Simulation summary

Task: estimate the r2SCAN+rVV10 result for a lone Y ad-atom on Ta(110).
Answer: distance to the nearest Ta atom (at the easiest hop's saddle) 2.87 Å, height above the clean surface's outermost atom (at the easiest hop's saddle) 2.39 Å, Bader charge (at the easiest hop's saddle) 1.10 e and magnitude of its Hirshfeld spin moment (at the easiest hop's saddle) 0.00 μB